[r²SCAN] NeV2S4 [C2/m, monoclinic]: ΔH_f = -0.86 eV per atom
[r2SCAN+U] Ag3Co2F7 [C2, monoclinic]: ΔH_f = -1.73 eV per atom